DFT results

Within GGA-PBEsol, neutral antisite beryllium on the hafnium sublattice in HfBe5 [P6/mmm] (54-atom cell) is found to have a mean density of states in a window of roughly ±0.4 eV centred on E_F of 0.253 states/eV per atom.
Ta2Pt6Si [P-6] was studied in GGA-PBE, where its mean density of states in a window of roughly ±0.4 eV centred on E_F equals 0.560 states/eV per atom.
Within LDA+SOC, a hafnium-for-thorium substitution in thorium hexaboride [Pm-3m] (1 in 4) is found to have a mean density of states in a window of roughly ±0.4 eV centred on E_F of 0.235 states/eV per atom.
A neutral W vacancy in TiW [P21/m] (32-atom cell) was studied in GGA-PBEsol, where its mean density of states in a window of roughly ±0.4 eV centred on E_F equals 1.217 states/eV per atom.
Within GGA-PBE, an indium-for-nickel substitution (site 1 of 2) in Ga2Ni5FeN2 [I4/mmm] (20% In) is found to have a mean density of states in a window of roughly ±0.4 eV centred on E_F of 0.576 states/eV per atom, a spin polarization ratio near the Fermi energy of -3.60 %, a total spin magnetic moment of the cell of 1.902 Bohr magnetons and a maximum local spin moment of 1.905 Bohr magnetons.
Within GGA-PBE, NbV2N3 [P-6m2] is found to have a mean density of states in a window of roughly ±0.4 eV centred on E_F of 0.202 states/eV per atom.
An yttrium-for-lanthanum substitution in AuLa [Cmcm] (under -0.5% of biaxial strain in the (001) plane, 12.5% Y) was studied in GGA-PBEsol, where its mean density of states in a window of roughly ±0.4 eV centred on E_F equals 0.827 states/eV per atom.
Within r²SCAN, Co4ZrCaSi4 [C2/m] is found to have a mean density of states in a window of roughly ±0.4 eV centred on E_F of 0.475 states/eV per atom.
A neutral missing silicon atom (next to 5 Si and 5 W) in W2NbSi6 [C2/m] (27-atom cell) was studied in GGA-PBE, where its mean density of states in a window of roughly ±0.4 eV centred on E_F equals 0.364 states/eV per atom.
Within GGA-PBE, a tungsten-for-rhenium substitution in cubic rhenium(VI) oxide [Pm-3m] (1 in 8) (remark: doubtful: the k-mesh, or the interpolation on it, may be too coarse) is found to have a mean density of states in a window of roughly ±0.4 eV centred on E_F of 0.234 states/eV per atom.
Zn substituting for Au (4-fold site) in beta-AuSe [C2/m] (1 in 16) was studied in r2SCAN+D3(BJ)-ATM (remark: doubtful: it relaxed to a cell whose proportions differ from the given one's by over 8%), where its mean density of states in a window of roughly ±0.4 eV centred on E_F equals 0.142 states/eV per atom.
Within LDA, a neutral missing cobalt atom in NiCoSi4 [P4/mmm] (24-atom cell) is found to have a mean density of states in a window of roughly ±0.4 eV centred on E_F of 0.239 states/eV per atom.
A bismuth-for-antimony substitution in NiHf6Sb2 [P-62m] (25% Bi) was studied in GGA-PBEsol, where its mean density of states in a window of roughly ±0.4 eV centred on E_F equals 0.627 states/eV per atom.
Within GGA-PBEsol, a neutral missing aluminum atom in CuAl [P4/mmm] (under +1.5% of biaxial strain in the (001) plane, 32-atom cell) is found to have a mean density of states in a window of roughly ±0.4 eV centred on E_F of 0.275 states/eV per atom.
Within optB88-vdW, WTiSi4 [F222] is found to have a mean density of states in a window of roughly ±0.4 eV centred on E_F of 0.344 states/eV per atom.
A tin-for-antimony substitution in ordered In0.5Al0.5As0.5Sb0.5 [P3m1] (1 in 9) was studied in LDA, where its mean density of states in a window of roughly ±0.4 eV centred on E_F equals 0.114 states/eV per atom.
Neutral antisite indium on the manganese sublattice in MnInO3 [P6_3/mmc] (30-atom cell) was studied in GGA-PBEsol (remark: not the ground state), where its mean density of states in a window of roughly ±0.4 eV centred on E_F equals 0.134 states/eV per atom, its spin polarization ratio near the Fermi energy equals 24.23 %, its total spin magnetic moment of the cell equals 19.24 Bohr magnetons and its maximum local spin moment equals 3.031 Bohr magnetons.
A15 GaNb3 was studied in rev-vdW-DF2, where its mean density of states in a window of roughly ±0.4 eV centred on E_F equals 1.267 states/eV per atom.
Within PBE+D3(BJ), a hafnium-for-titanium substitution in beta-titanium(III) bromide (1 in 6) is found to have a mean density of states in a window of roughly ±0.4 eV centred on E_F of 0.473 states/eV per atom, a spin polarization ratio near the Fermi energy of 58.26 %, a total spin magnetic moment of the cell of 1.998 Bohr magnetons and a maximum local spin moment of 0.696 Bohr magnetons.
The (11-20) surface of NiAs-type AlAs [P63/mmc] (7.5 Å film) was studied in GGA-PBEsol (remark: doubtful), where its mean density of states in a window of roughly ±0.4 eV centred on E_F equals 0.235 states/eV per atom.
F substituting for C (site 1 of 2) in HfZr4C2N3 [Cm] (1 in 6) was studied in GGA-PBE, where its mean density of states in a window of roughly ±0.4 eV centred on E_F equals 0.266 states/eV per atom.
Within r²SCAN, orthorhombic nickel monogermanide [Pnma] is found to have a mean density of states in a window of roughly ±0.4 eV centred on E_F of 0.308 states/eV per atom.
Within GGA-PBE, metallic silver [Im-3m] (remark: doubtful) is found to have a mean density of states in a window of roughly ±0.4 eV centred on E_F of 0.280 states/eV per atom.
Within MS2, BaMg4Si3 [P4/mmm] is found to have a mean density of states in a window of roughly ±0.4 eV centred on E_F of 0.125 states/eV per atom.